RPBE//r2SCAN+rVV10 predicts that the etch step (*O)3SiF + Cl2(g) → (*O)2SiClF + *OCl (Cl2 breaking the Si-O back bond) on amorphous SiO2 with a surface OH density of 4.1 nm⁻² (Si site with initial bond lengths Si-F 1.59 Å and Si-O 1.60, 1.63, 1.63 Å, breaking the 1.63 Å bond, 1.45 nm² cell) (remark: not checked against measurements; one patch of a glass that a learned potential made; one site of one small amorphous model; the reference surface relaxed to a lower form; the surface is metastable, as it has a lower form) has an adsorption energy ΔE_ads of the unreacted species (more negative = more strongly bound) of 0.04 eV, a reaction energy from separated reactants to product of 1.01 eV and a reaction energy from separated reactants to product at the most favorable site found of 0.77 eV.
HSE06-D3(BJ)//r2SCAN+rVV10 gives the etch step (*Si)2(*SiF)SiF + CF3(g) → (*Si)(*SiF)SiF(CF3) + *Si• (CF3• breaking the Si-Si back bond) on Si(100)-(2×1), with one F on each dimer atom (1.18 nm² cell) (remark: not checked against measurements) an adsorption energy ΔE_ads of the unreacted species (more negative = more strongly bound) of -0.16 eV and a reaction energy from separated reactants to product of -0.45 eV.
rev-vdW-DF2//r2SCAN+rVV10 gives the reaction GaCH3(g) + H* → GaH(CH3)* (insertion in a surface bond) at a surface Ge atom on hydrogen-passivated germanium (111) surface (surface cell area 1.25 nm²) (remark: not checked against measurements) an E_ads of the unreacted molecule (negative = bound) of -0.24 eV and a reaction energy relative to the separated reactants of -1.23 eV.
rev-vdW-DF2//r2SCAN+rVV10 gives the etch step (*N)2Si(OH)2 + H3PO4(g) → (*N)Si(OH)2(OPO(OH)2)···*NH (H3PO4 adding across the Si-N back bond; once the site has reacted with 1 H2O; the site also has a dative bond to *NH2) on β-Si3N4(0001) with a NH2 coverage of 6.0 nm⁻² and a NH coverage of 6.0 nm⁻² (surface unit cell of 1.50 nm²) (remark: not checked against measurements; a proton is already shared or passed in the adsorbed state) an adsorption energy E_ads prior to reaction, with negative values for exothermic adsorption of -1.41 eV.